the reaction 2 Ru(Me-amd)2(CO)2(g) + 4 SiHCl3(g) → Ru2Si3(s) + SiCl4(g) + 4 CH3NCCH2(g) + 4 HCN(g) + 4 CO(g) + 4 H2(g) + 8 HCl(g), Me-amd: N,N'-dimethylacetamidinate
functional: rev-vdW-DF2
remark: this method missed its lab check, putting depositions too far uphill
reaction free energy ΔG(T = 400 °C, pi = 1 bar for each gas): 0.32 eV